## NbAuAl (P-6m2)
LDA results
DOS near E_F (about ±0.2 eV): 0.639 states/eV per atom
average v_F: 2.900 10⁵ m/s

## Sr2LaNbO6 (R-3)
r2SCAN results
volume: 15.2 Å^3/atom